Simulation summary

[DFT (LDA)] Ni3Au2CuSn6(10-10) surface (space group P-3m1, trigonal), 7.0 Å film: WF = 4.28 eV
[DFT (LDA)] In8P5As3 (space group P3m1), neutral In interstitial, 48-atom cell, from the pure elements (remark: doubtful: it includes the strain energy of another functional's geometry): E_form = 1.70 eV
[DFT (r2SCAN)] Ca2PdH4(100) surface (space group I4/mmm, tetragonal), 7.0 Å film: IP = 3.31 eV
[hybrid DFT (HSE06)] WSnS2Te2 (space group Cm, monoclinic): density of states within about 0.4 eV of the Fermi energy = 0.271 states/eV per atom